Simulation summary

Formula, Symmetry, experiment, Method, Result
TlSe-type thallium monosulfide, -, "TlS (α-NaFeO2 type, R-3m): optical gap = 1.0 eV (normal conditions, approximate, optical absorption)", HSE06+D3, calculated least direct gap 1.38 eV
cubic boron monoarsenide, -, "a = 4.78 Å (zincblende, 298 K)", vdW-DF3-opt2, lattice constant a 4.790 Å
Cs₂SnP₂Se₆, "P2₁/c, no. 14", -, PBE, energy of formation -0.63 eV/atom
RbCuZrSe₃, "Cmcm, no. 63", -, rev-vdW-DF2, energy of formation -1.16 eV/atom